Calculated properties

BN in P-6m2, neutral B vacancy (site 2 of 2), 36-atom cell
functional: DFT (LDA)
remark: doubtful: the moment doesn't fit the electron count, so bands are partly filled on this k-mesh
net spin moment of the cell: 0.741 μB
largest spin moment on one atom: 0.112 μB

aluminium nitride, neutral N vacancy (V_N), supercell size: 48 atoms
functional: DFT (r2SCAN)
net spin moment of the cell: 1 μB
largest spin moment on one atom: 0.049 μB

ditantalum pentoxide in Cmmm, neutral Ta vacancy (V_Ta), supercell size: 28 atoms
functional: optB86b-vdW
remark: doubtful: the moment doesn't fit the electron count, so bands are partly filled on this k-mesh
net spin moment of the cell: 1.731 μB
largest spin moment on one atom: 0.802 μB

TaVO₅ in Pnma, Mo-on-Ta substitution (Mo_Ta), 1 of 4 replaced
functional: SCAN
remark: doubtful
net spin moment of the cell: 0.417 μB
largest spin moment on one atom: 0.224 μB

Cs₂LiInCl₆ in Fm3̄m, O-on-Cl substitution (O_Cl), 8.33% O doping
functional: rev-vdW-DF2
net spin moment of the cell: 1 μB
largest spin moment on one atom: 0.674 μB

Ta₃CrSe₈, As-on-Se substitution (As_Se) (site 3 of 4) in a sheet, 1 of 24 replaced
functional: DFT (PBEsol)
remark: doubtful
net spin moment of the cell: 4.382 μB

InGa₂AlO₆ in R3, neutral In vacancy (V_In), supercell size: 40 atoms
functional: DFT (PBE)
net spin moment of the cell: 2.999 μB
largest spin moment on one atom: 0.418 μB

SnSi₄C₅ in Cm, B-on-C substitution (B_C) (site 3 of 5), 1 of 15 replaced
functional: DFT (LDA)
remark: doubtful
net spin moment of the cell: 0.331 μB
largest spin moment on one atom: 0.055 μB

CuPt-ordered InAlP2 in R3m, Pb substituting for In, 1 in 7
functional: DFT (r2SCAN)
net spin moment of the cell: 0.994 μB
largest spin moment on one atom: 0.148 μB

K₂Sb₂Al₂O₇ in P3̄m1, Pb-on-Sb substitution (Pb_Sb), 1 of 4 replaced
functional: DFT (r2SCAN)
net spin moment of the cell: 1 μB
largest spin moment on one atom: 0.166 μB

SnGeSiN₄ in Pm, Ga-on-Sn substitution (Ga_Sn) (site 1 of 2), 1 of 4 replaced
functional: PBEsol+D3(BJ)
remark: doubtful
net spin moment of the cell: 0.169 μB
largest spin moment on one atom: 0.058 μB

ilmenite nickel titanium trioxide, Al-on-Ni substitution (Al_Ni), 1 of 8 replaced
functional: AM05
net spin moment of the cell: 13 μB
largest spin moment on one atom: 1.423 μB

ZrGe5N8 in R-3m, neutral N interstitial, 28-atom cell
functional: AM05
remark: doubtful
net spin moment of the cell: 0.248 μB
largest spin moment on one atom: 0.086 μB

HfTi₃O₈ in Cmmm, neutral Ti vacancy (V_Ti) (site 1 of 2), supercell size: 24 atoms
functional: DFT (PBEsol)
net spin moment of the cell: 3.969 μB
largest spin moment on one atom: 0.317 μB

In6P3As2Sb in P-4m2, neutral In-on-As antisite, 24-atom cell
functional: RPBE
remark: doubtful
net spin moment of the cell: 0.283 μB
largest spin moment on one atom: 0.083 μB

α-trisilicon tetranitride, Sb-on-Si substitution (Sb_Si) (site 2 of 2), 1 of 12 replaced
functional: PBE+D3
net spin moment of the cell: 1 μB
largest spin moment on one atom: 0.503 μB